Simulation summary

MgHgS₂ (magnesium mercury sulfide) in Pmc2₁, (0 1 0) face, 14.0 Å film by r²SCAN+rVV10 (remark: doubtful: it includes the strain energy of another functional's geometry) -> E_surf 0.35 J/m2
Zr₃Mn₃Ge₂Si (101̄0) surface in P6̄2m, 22.7 Å film by MACE-MPA-0 (machine-learned potential) -> E_surf 1.94 J/m2
RhPtGe₂ (rhodium platinum germanide) in Pmn2₁, (0 1 0) face, 5.5 Å film by HSE (remark: doubtful: it includes the strain energy of another functional's geometry) -> E_surf 2.00 J/m2
Sc2NiAg in P4/mmm, (110) surface, 4.5 Å film by PET-OMat-S (machine-learned potential) -> E_surf 1.01 J/m2
La₂AgAs (lanthanum silver arsenide) in Cmcm, (1 1 0) face, 8.0 Å film by GGA-PBEsol -> E_surf 0.92 J/m2
YCuSTe (0 1 0) surface in P2₁/c, 11.0 Å film by r²SCAN -> E_surf 0.83 J/m2
U₂N₂Te (1 0 1) surface in I4/mmm, 7.3 Å film by r²SCAN (remark: doubtful: it includes the strain energy of another functional's geometry) -> E_surf 1.09 J/m2
Mg-Ir-Zn compound Mg₂Ir₃Zn₃ in Amm2, (0 1 0) face, 5.9 Å film by SCAN+rVV10 (remark: doubtful: it includes the strain energy of another functional's geometry) -> E_surf 1.88 J/m2
Ta-Pt compound TaPt in Pmma, (1 1 0) face, 9.5 Å film by HSE (remark: doubtful: it includes the strain energy of another functional's geometry) -> E_surf 2.59 J/m2
Ag-In compound AgIn₈ in I4/mmm, (1 0 0) face, 4.9 Å film by DFT-LDA (remark: doubtful: it includes the strain energy of another functional's geometry) -> E_surf 0.64 J/m2
Zr2PtGe in P21/m, (100) surface, 10.2 Å film by HSE (remark: doubtful: it includes the strain energy of another functional's geometry) -> E_surf 1.78 J/m2
BaAg₂Ge₂ (barium silver germanide) in I4/mmm, (1 0 0) face, 4.6 Å film by r²SCAN -> E_surf 0.82 J/m2
Ba-Pd-Zn compound Ba₃Pd₄Zn₄ in I4̄3m, (0 0 1) face, 7.9 Å film by optB88-vdW (remark: doubtful: it includes the strain energy of another functional's geometry) -> E_surf 0.90 J/m2
Sc4S5Se in C2/m, (010) surface, 5.5 Å film by r²SCAN -> E_surf 0.88 J/m2
BaCu2GaS4 in I-42m, (100) surface, 6.3 Å film by r²SCAN -> E_surf 0.33 J/m2
NaCaP (sodium calcium phosphide) in F4̄3m, (1 1 0) face, 14.2 Å film by PET-OMat-S (machine-learned potential) -> E_surf 0.55 J/m2
Ti-Rh-Ni compound Ti₆RhNi₅ in C2/m, (1 0 0) face, 12.7 Å film by BEEF-vdW (remark: doubtful: it includes the strain energy of another functional's geometry) -> E_surf 1.87 J/m2
Ti-In compound Ti₈In in I4/mmm, (1 0 0) face, 17.7 Å film by GGA-PBEsol -> E_surf 2.30 J/m2
tetragonal GeP in I4mm, (110) surface, 7.5 Å film by HSE (remark: doubtful: it includes the strain energy of another functional's geometry) -> E_surf 0.63 J/m2
PtB (platinum monoboride) in I4/mmm, (1 0 0) face, 7.6 Å film by GGA-PBEsol -> E_surf 2.25 J/m2
Ca₂NbN₃ (calcium niobium nitride) in C2/c, (0 0 1) face, 7.9 Å film by DFT-LDA (remark: doubtful: it includes the strain energy of another functional's geometry) -> E_surf 1.72 J/m2
WVO₄ (tungsten vanadium oxide) in Pmn2₁, (0 1 0) face, 9.4 Å film by GGA-PBEsol -> E_surf 1.15 J/m2
Ti₄NbN₄ (titanium niobium nitride) in I4/m, (1 0 0) face, 13.3 Å film by r²SCAN -> E_surf 2.42 J/m2
Ba-Zn-Ga compound BaZnGa in Pnma, (0 1 0) face, 7.3 Å film by vdW-DF-cx (remark: doubtful: it includes the strain energy of another functional's geometry) -> E_surf 0.91 J/m2